{"formula": "monoclinic ZrO₂", "sg": "P2₁/c, #14", "case": "complex of a missing O atom and a Cl dopant on an O site (VO–ClO), charge 0, spin 1/2, on the O site with 3 Zr at a mean 2.09 Å and the O site with 3 Zr at a mean 2.09 Å, about C1 symmetry, nucleus: Zr with 6 O at 2.03 to 2.32 Å, 4.01 Å from the atom with the most spin", "xc": "DD-PBE0 on HSE06 geometries", "remark": "hardly checked against measurements for such a metal; much of the isotropic part may be the PAW potential's error; the isotropic part is numerically unsure by about 3 MHz; the orbital term is left out, and may be large; the isotropic part lacks core polarization", "isotropic ⁹¹Zr HFCC [MHz]": 14.7}